Simulation summary

1. face-centered cubic zinc: r2SCAN N(E) within ~0.2 eV of EF 0.303 states/eV per atom, direction-averaged ωp 11.67 eV, (ρλ)_avg over directions 5.951 10⁻¹⁶ Ω m²; vs measured: Zn (P63/mmc): plasma energy 10.01 eV
2. Sc3Cu2Zn (space group P4/mmm, #123), uniaxial strain ε = -0.5% along [110]: rMS-RPBEl N(E) within ~0.2 eV of EF 0.661 states/eV per atom, E_strained − E_unstrained 0.267 meV/atom, uniaxial stress (tension positive) -0.600 GPa
3. ZrZnGa (space group F-43m, #216), in the ZrCuGa lattice: HSE06 N(E) within ~0.2 eV of EF 0.388 states/eV per atom, mean Fermi speed 6.569 10⁵ m/s
4. Ru2GeSb (space group Pmc21): r2SCAN N(E) within ~0.2 eV of EF 0.319 states/eV per atom
5. V6CoPd (space group Pm-3): BEEF-vdW N(E) within ~0.2 eV of EF 1.409 states/eV per atom
6. Hf3CO2 (space group Immm, #71), (001)-plane biaxial strain: +2%, cell clamped out of plane: r2SCAN N(E) within ~0.2 eV of EF 0.293 states/eV per atom, E_strained − E_unstrained 16.10 meV/atom, average in-plane stress (σxx + σyy)/2 (tensile > 0) 10.09 GPa
7. Zr2SSe2Te (space group Cm, #8), uniaxial strain ε = -0.5% along [010]: r2SCAN+D3(BJ)-ATM N(E) within ~0.2 eV of EF 0.057 states/eV per atom, E_strained − E_unstrained 0.245 meV/atom, uniaxial stress (tension positive) -0.487 GPa
8. Zr2Ta2CoIrSi4 (space group C222, #21): LDA N(E) within ~0.2 eV of EF 0.951 states/eV per atom, spin polarisation in the vicinity of the Fermi level -6.59 %, largest local spin magnetic moment μ_spin 0.667 μ_B
9. TaNbPt (space group Fmmm, #69): r2SCAN N(E) within ~0.2 eV of EF 0.759 states/eV per atom, direction-averaged ωp 3.579 eV, (ρλ)_avg over directions 14.62 10⁻¹⁶ Ω m²
10. SrPdAuAg (space group I-4m2, #119), in the CaPdAuAg lattice: r2SCAN+SOC N(E) within ~0.2 eV of EF 0.228 states/eV per atom, mean Fermi speed 8.745 10⁵ m/s
11. SrMgZn (space group P4/nmm, #129): LDA N(E) within ~0.2 eV of EF 0.650 states/eV per atom
12. MgZnGa (space group P6_3/mmc, #194): vdW-DF3-opt1 N(E) within ~0.2 eV of EF 0.308 states/eV per atom
13. Al4P3Bi (space group R3m, #160): optB88-vdW N(E) within ~0.2 eV of EF 0.113 states/eV per atom
14. WNi3 (space group P6_3/mmc, #194): r2SCAN-L N(E) within ~0.2 eV of EF 0.993 states/eV per atom
15. Au2CdSnTe4 (space group I-42m): r2SCAN+SOC N(E) within ~0.2 eV of EF 0.068 states/eV per atom
16. TiRuNiAl (space group P4mm, #99), in the TiRuRhAl lattice: TPSS N(E) within ~0.2 eV of EF 0.569 states/eV per atom, mean Fermi speed 2.937 10⁵ m/s
17. YPd2Al (space group P6_3/mmc, #194), shear strain of +1.12% between the [11-20] and [1-100] directions: PBEsol N(E) within ~0.2 eV of EF 0.560 states/eV per atom, E_strained − E_unstrained 0.273 meV/atom, shear stress component 0.424 GPa
18. Lu2ZrIn (space group P4/mmm), on the lattice of Sc2ZrIn: HISS N(E) within ~0.2 eV of EF 0.607 states/eV per atom
19. SrAu3Ag2 (space group P6/mmm, #191): AM05 N(E) within ~0.2 eV of EF 0.375 states/eV per atom
20. MgPtPd2 (space group P4/mmm, #123): vdW-DF-cx N(E) within ~0.2 eV of EF 0.970 states/eV per atom, mean Fermi speed 3.710 10⁵ m/s
21. D022 VNi3 (space group I4/mmm, #139): OFR2 (remark: doubtful: the average over energy may be far from the value at the Fermi level itself, and can even change the other way) N(E) within ~0.2 eV of EF 0.643 states/eV per atom
22. Ru4PtAl5 (space group P4/mmm, #123), in the Co4PtAl5 lattice: optB88-vdW N(E) within ~0.2 eV of EF 0.498 states/eV per atom
23. Zr2Ag3 (space group P4/nmm): HSE06 N(E) within ~0.2 eV of EF 0.505 states/eV per atom
24. CaLaSi2 (space group Cmcm, #63), in the BaLaSi2 lattice: HISS N(E) within ~0.2 eV of EF 0.471 states/eV per atom